{"formula": "Ca4 Cr1 Fe3 O8", "sg": "No. 111", "xc": "DFT-r2SCAN", "volume [Å³ per atom]": 12.2}
{"formula": "Ti2MnAl", "sg": "F-43m", "xc": "DFT-r2SCAN", "volume [Å³ per atom]": 15.7}